| formula | system | functional | remark | result |
|---|---|---|---|---|
| clean (010)-oriented NiSi surface (Pnma convention, b shorter than a and c) | N atom (bonded to 2 C and Zr; one of 2 alike) of intact adsorbed Zr(NEtMe)4, surface concentration Γ = 0.44 nm⁻² | r2SCAN+rVV10 | the thin slab distorts; the surface is metastable, as it has a lower form; partly dissociated, with a bond stretched by over 18% | shortest bond length N-C 1.46 Å; longest bond length N-C 1.47 Å; bond length N-Zr 2.07 Å; height above the adsorbate-free surface's top heavy atom 3.8 Å |
| hydroxylated monoclinic HfO2(-111), with 2.3 terminal OH and 2.3 bridging OH per nm² | N atom (in C9H23HfN3; bonded to 2 C and Hf) of the adsorbed product of the step O-Hf(NEtMe)3* + O → O-Hf(NEtMe)2(NMeCHMe)* + OH (earlier: Hf(NEtMe)4 binds at O-H and loses NEtMe as HNEtMe), coverage 0.76 per nm² | r2SCAN+rVV10 | the product may have lower forms | shortest bond length N-C 1.37 Å; longest bond length N-C 1.47 Å; bond length N-Hf 2.12 Å; height above the adsorbate-free surface's top heavy atom 2.9 Å |